Task: estimate the HSE12s result for ScCo2Sn in Pm-3m.
Answer: calculated energy gap 0.00 eV

Task: estimate the DFT-HSE06 result for ThTlCuSe3 in Cmcm.
Answer: calculated energy gap 2.44 eV

Q: What does DFT-HSE06 give for VWMn4 in P-3m1 (lattice fixed to that of NbWMn4)?
A: The calculated energy gap is 0.00 eV.

Task: estimate the WC result for Eu3Mg4Y in P4/mmm.
Answer: calculated energy gap 0.00 eV

Q: What does DFT (LDA) give for Hf2NbS3Te3 in P3m1 (under biaxial strain of -1% in the (0001) plane)?
A: The calculated energy gap is 0.00 eV.

Q: What does DFT (LDA) give for SrPb2Sb2 in R-3m?
A: The calculated energy gap is 0.00 eV.

Q: What does AM05 give for Cs2GeTe2 in Ibam?
A: The calculated energy gap is 1.49 eV.

Q: What does r²SCAN+rVV10 give for Ru2CoNiAl4 in P4mm?
A: The calculated energy gap is 0.00 eV.

Task: estimate the DFT-PBEsol result for Mg4RhPd2Ag in R-3m (under biaxial strain of +1% in the (0001) plane).
Answer: calculated energy gap 0.00 eV

Q: What does rMS-RPBEl give for YRh2P2 in P4/nmm?
A: The calculated energy gap is 0.00 eV.

Q: What does revTPSS give for BaIrIn2 in Cmcm?
A: The calculated energy gap is 0.00 eV.

Q: What does MS-B86bl give for Cd2GeSiN4 in I-42m?
A: The calculated energy gap is 0.57 eV.

Q: What does DFT-PBEsol give for LaAlF6 in Fm-3m (under uniaxial strain of +2% in the [110] direction, other dimensions fixed)?
A: The calculated energy gap is 6.56 eV.

Task: estimate the PBEsol+DMFT result for MnCr2GeS6 in R3 (R3 configuration, 25% heteroatomic pairs).
Answer: calculated energy gap 0.00 eV

Task: estimate the GLLB-SC result for K3TaSeTe3 in R3m (uniaxially strained by +1% along [0001]).
Answer: calculated energy gap 2.41 eV

Task: estimate the HSE06+D3 result for C5H5FBrN in P21/m (at 3 GPa).
Answer: calculated energy gap 3.48 eV